Simulation summary

harmonic transition-state theory on RPBE//rev-vdW-DF2 gives the reaction Al(CH3CH(CH2)CH3)Cl2* → Al(CH3CH(CH2)CH3)Cl* + Cl* on Al/Ni-terminated NiAl(110) a lg(k_fwd/s⁻¹) at 200 °C of 8.6, a lg(k_fwd/s⁻¹) at 300 °C of 9.4, a lg(k_fwd/s⁻¹) at 400 °C of 10.0, a log10 of the backward rate constant in site⁻¹ s⁻¹ at 300 °C and unit coverages of 11.4 and a log10 of the reaction probability per incident gas molecule at 300 °C of -5.3.
harmonic transition-state theory on rev-vdW-DF2 gives the reaction Ru(Me-amd)2(CO)2* → Ru(CH3NC(CH3)NCH2)(Me-amd)(CO)2* + H* on Ru(10-11) (Me-amd: N,N'-dimethylacetamidinate) (remark: this method missed its lab check on barriers) a lg(k_fwd/s⁻¹) at 200 °C of 9.3, a lg(k_fwd/s⁻¹) at 300 °C of 9.7, a lg(k_fwd/s⁻¹) at 400 °C of 10.1, a log10 of the backward rate constant in site⁻¹ s⁻¹ at 300 °C and unit coverages of 4.2 and a log10 of the reaction probability per incident gas molecule at 300 °C of 0.0.